DFT results

[vdW-DF3-opt2] Ba₂AuI₂ (R3̄m): calculated energy gap = 0.00 eV
[DFT (PBE)] Lu3In5 (Cmcm), (001) surface: specific surface energy = 0.88 J/m2